Calculated properties

* Li2Si3Zn [P3m1], (11-20)-oriented surface, 8.1 Å slab: rSCAN density of states within about 0.2 eV of the Fermi energy 0.240 states/eV per atom
* S2Se2SnZr [P3m1], Br-on-S substitution (next to 3 Sn), 1-in-8 replacement: DFT-LDA (remark: doubtful: it includes the strain energy of another functional's geometry) energy of substitution -0.37 eV